Computed values

When a polar Pca2_1 HfO<sub>2</sub>(001) slab between the Hf faces of two HfN(111) electrodes shorted together (t = 8 cation layers, B1 HfN strain-matched to the film, abrupt monodomain model, P = 0 for cubic fluorite, P pointing from the first layer to the last) is calculated with r²SCAN+rVV10 (remark: not checked against measurements; the electrode is strained by up to 5.8%), the density of states at the Fermi level in cation plane 7 is 0.015 per eV per cation and the density of states at the Fermi level in cation plane 8 is 0.28 per eV per cation.
When (0001)-oriented wurtzite Al<sub>0.67</sub>Sc<sub>0.33</sub>N between shorted (110)-oriented molybdenum electrodes (8 cation planes thick, ordered alloy with zigzag chains of the rarer cation, bcc Mo strained to fit the film, abrupt single-domain model, with 1/3 N added for each outermost cation at its top interface, polarized away from the top interface, planes counted from the interface that the polarization points away from) is calculated with r²SCAN+rVV10 (remark: not checked against measurements; an electrode reconstructed), the density of states at the Fermi level in cation plane 7 is 0.010 per eV per cation and the density of states at the Fermi level in cation plane 8 is 0.050 per eV per cation.
When a T-phase (P4mm) PbZr<sub>0.5</sub>Ti<sub>0.5</sub>O<sub>3</sub> (001) layer between two grounded Cu (001) contacts (16 cation planes thick, ending in (Zr,Ti)O2 below and PbO above, ordered alloy, fcc Cu strained to fit the film, single domain, polarized toward the top interface, planes counted from the interface that the polarization points away from) is calculated with r²SCAN+rVV10 (remark: not checked against measurements), the density of states at the Fermi level in cation plane 7 is 3.2e-06 per eV per cation, the density of states at the Fermi level in cation plane 8 is 2.4e-07 per eV per cation, the density of states at the Fermi level in cation plane 9 is 1.6e-06 per eV per cation, the density of states at the Fermi level in cation plane 10 is 2.4e-06 per eV per cation, the density of states at the Fermi level in cation plane 11 is 3e-05 per eV per cation and the density of states at the Fermi level in cation plane 12 is 0.00010 per eV per cation.
When (001)-oriented polar orthorhombic Hf<sub>0.5</sub>Zr<sub>0.5</sub>O<sub>2</sub> (space group Pca2_1) between short-circuited (110)-oriented molybdenum electrodes (film 8 cation planes thick, ordered alloying, bcc Mo at the film's in-plane lattice constant, sharp monodomain, cubic fluorite reference for P, P oriented bottom to top, one O interstitial between cation planes 1 and 2 (bottom-up count), one per 79 Å², neutral supercell, planes counted from the interface at the tail of the polarization) is calculated with r²SCAN+rVV10 (remark: not checked against measurements; the defect may be spread over several sites), the density of states at the Fermi level in cation plane 7 is 0.0082 per eV per cation and the density of states at the Fermi level in cation plane 8 is 0.17 per eV per cation.
We ran r²SCAN+rVV10 on WZ Al<sub>0.86</sub>B<sub>0.14</sub>N(0001) between (0001)-oriented titanium plates with no voltage across them (8-cation-plane film with zigzag chains of the minority cation, hcp Ti strained to the film lattice, single domain, counting planes from the interface P is directed away from) (remark: not checked against measurements; an electrode reconstructed; an interface reacted) and found that its density of states at the Fermi level in cation plane 7 is 0.0074 per eV per cation and its density of states at the Fermi level in cation plane 8 is 0.037 per eV per cation.
When a short-circuited metal-ferroelectric-metal capacitor with (001)-oriented Pca21 Hf<sub>0.5</sub>Zr<sub>0.5</sub>O<sub>2</sub> and RuAl(110) electrodes (8 cation planes thick, ordered alloy, CsCl-type RuAl strained to fit the film, abrupt single-domain model, polarization counted from cubic fluorite, with 1/2 O removed and 1/2 F added for each outermost cation at its top interface, polarized away from the top interface, planes counted from the interface that the polarization points away from) is calculated with r²SCAN+rVV10 (remark: not checked against measurements), the density of states at the Fermi level in cation plane 7 is 0.0054 per eV per cation and the density of states at the Fermi level in cation plane 8 is 0.10 per eV per cation.
When a short-circuited metal-ferroelectric-metal capacitor with (001)-oriented Pca21 HfO<sub>2</sub> and RhAl(110) electrodes (8 cation planes thick, CsCl-type RhAl strained to fit the film, abrupt single-domain model, polarization counted from cubic fluorite, polarized from bottom to top, with one O moved from the film's outermost layer into the electrode at the top interface, one per 79 Å², neutral cell, planes counted from the interface that the polarization points away from) is calculated with r²SCAN+rVV10 (remark: not checked against measurements; an electrode reconstructed), the density of states at the Fermi level in cation plane 7 is 0.0042 per eV per cation and the density of states at the Fermi level in cation plane 8 is 0.081 per eV per cation.
We ran r²SCAN+rVV10 on the bottom Pt(111) / wurtzite Al<sub>0.67</sub>Sc<sub>0.33</sub>N (0001) / top W(110) capacitor at short circuit (8 cation planes thick, ordered alloy with zigzag chains of the rarer cation, fcc Pt and bcc W strained to fit the film, abrupt single-domain model, polarized toward the top interface, planes counted from the interface that the polarization points away from) (remark: not checked against measurements; an electrode reconstructed) and found that its density of states at the Fermi level in cation plane 7 is 0.0092 per eV per cation and its density of states at the Fermi level in cation plane 8 is 0.039 per eV per cation.
We ran r²SCAN+rVV10 on a shorted capacitor of tetragonal (P4mm) BaTiO3 (001) on SrO-ended SrRuO3(001) and under Au(001) (17 cation planes thick, ending in TiO2, cubic perovskite SrRuO3 and fcc Au strained to fit the film, abrupt single-domain model, polarized away from the top interface, reached by spontaneous reversal from the opposite polarity, planes counted from the interface that the polarization points away from) (remark: not checked against measurements) and found that its density of states at the Fermi level in cation plane 7 is 5.7e-05 per eV per cation, its density of states at the Fermi level in cation plane 8 is 6.4e-07 per eV per cation, its density of states at the Fermi level in cation plane 9 is 3.9e-05 per eV per cation, its density of states at the Fermi level in cation plane 10 is 7.2e-07 per eV per cation, its density of states at the Fermi level in cation plane 11 is 7.8e-05 per eV per cation and its density of states at the Fermi level in cation plane 12 is 3.2e-06 per eV per cation.
We ran r²SCAN+rVV10 on a short-circuited capacitor of tetragonal P4mm BaTiO<sub>3</sub> (001) between a SrO-terminated SrRuO<sub>3</sub>(001) bottom electrode and a SrO-terminated SrVO<sub>3</sub>(001) top electrode (17 cation planes thick, ending in TiO2, cubic perovskite SrRuO3 and cubic perovskite SrVO3 strained to fit the film, abrupt single-domain model, polarized away from the top interface, planes counted from the interface that the polarization points away from) (remark: not checked against measurements) and found that its density of states at the Fermi level in cation plane 7 is 1.3e-06 per eV per cation, its density of states at the Fermi level in cation plane 8 is 2.3e-08 per eV per cation, its density of states at the Fermi level in cation plane 9 is 1.6e-06 per eV per cation, its density of states at the Fermi level in cation plane 10 is 1.1e-07 per eV per cation, its density of states at the Fermi level in cation plane 11 is 2.2e-05 per eV per cation and its density of states at the Fermi level in cation plane 12 is 1.6e-06 per eV per cation.
When a shorted parallel-plate capacitor made of (0001)-oriented WZ Al<sub>0.67</sub>Sc<sub>0.33</sub>N and (111)-oriented, titanium-terminated TiN electrodes (8 cation planes thick, ordered alloy with zigzag chains of the rarer cation, rock-salt TiN strained to fit the film, abrupt single-domain model, polarized from bottom to top, with one N vacancy in the layer of cation plane 5 from the bottom, one per 55 Å², neutral cell, planes counted from the interface that the polarization points away from) is calculated with r²SCAN+rVV10 (remark: not checked against measurements; the electrode is strained by up to 5.6%), the density of states at the Fermi level in cation plane 7 is 0.0048 per eV per cation and the density of states at the Fermi level in cation plane 8 is 0.016 per eV per cation.
When a shorted capacitor of polar (Pca21) Hf0.5Zr0.5O2 (001) between Ta-ended TaN(111) electrodes (8 cation planes thick, ordered alloy, rock-salt TaN strained to fit the film, abrupt single-domain model, polarization counted from cubic fluorite, with 1/2 O removed and 1/2 N added for each outermost cation at its top interface, polarized away from the top interface, planes counted from the interface that the polarization points away from) is calculated with r²SCAN+rVV10 (remark: not checked against measurements; an electrode reconstructed), the density of states at the Fermi level in cation plane 7 is 0.0098 per eV per cation and the density of states at the Fermi level in cation plane 8 is 0.22 per eV per cation.